Formula; Space group; Case; Method; Remark; Result
Cu2ZrP2; P-3m1; -; DFT-LDA; -; density of states within about 0.2 eV of the Fermi energy 0.145 states/eV per atom
WRu2Ni; P4/mmm; ε = +2% along [001], all other strain components zero; r2SCAN meta-GGA; -; "density of states within about 0.2 eV of the Fermi energy 0.551 states/eV per atom; mean Fermi speed 4.820 10⁵ m/s; elastic strain energy 7.100 meV atom⁻¹; σ (uniaxial, tension positive) 8.384 GPa"
BaZnSnSi2; I-4m2; at the lattice parameters of BaZnAlSi2; HSE03; -; density of states within about 0.2 eV of the Fermi energy 0.462 states/eV per atom
LaPdGaSn; R3m; on the lattice of LaPdGaAl; TASK; -; "density of states within about 0.2 eV of the Fermi energy 0.396 states/eV per atom; mean Fermi speed 6.512 10⁵ m/s"
ZrGe2; Fddd; -; r2SCAN+rVV10; -; density of states within about 0.2 eV of the Fermi energy 0.308 states/eV per atom
BaSrCu3O5; Amm2; (001) plane strained biaxially by -3%, remaining dimensions unchanged; r2SCAN+rVV10; -; "density of states within about 0.2 eV of the Fermi energy 0.305 states/eV per atom; elastic strain energy 20.51 meV atom⁻¹; mean in-plane stress (negative in compression) -8.540 GPa"
AuPd5As; P4/mmm; -; DFT-LDA; -; density of states within about 0.2 eV of the Fermi energy 0.462 states/eV per atom
BSi2Sb; I-42d; -; DFT-LDA; -; density of states within about 0.2 eV of the Fermi energy 0.078 states/eV per atom
Ti2NSb; P63/mmc; -; OFR2; -; density of states within about 0.2 eV of the Fermi energy 0.488 states/eV per atom
ScCu4ZnAl2; P4/mmm; at the lattice parameters of TiCu4ZnAl2; SG4; -; density of states within about 0.2 eV of the Fermi energy 0.369 states/eV per atom
InGa3AsSb3; Cm; 3 GPa; TASK; -; density of states within about 0.2 eV of the Fermi energy 0.322 states/eV per atom
Zr4CN3; R-3m; -; SCAN+rVV10; -; density of states within about 0.2 eV of the Fermi energy 0.294 states/eV per atom
CuSc2O; R3m; +3% (0001) biaxial strain; LDA+U; -; "density of states within about 0.2 eV of the Fermi energy 0.708 states/eV per atom; mean Fermi speed 2.626 10⁵ m/s; elastic strain energy 11.55 meV atom⁻¹; mean in-plane stress (negative in compression) 4.385 GPa"
BaSr2Mg; Fm-3m; -; DFT (PBEsol); doubtful; "density of states within about 0.2 eV of the Fermi energy 0.967 states/eV per atom; mean Fermi speed 3.078 10⁵ m/s"
ScWO4; Cmmm; -; PBEsol+SOC; -; density of states within about 0.2 eV of the Fermi energy 0.349 states/eV per atom
CaScSe2; R-3m; -; DFT-LDA; -; "density of states within about 0.2 eV of the Fermi energy 0.500 states/eV per atom; mean Fermi speed 4.527 10⁵ m/s"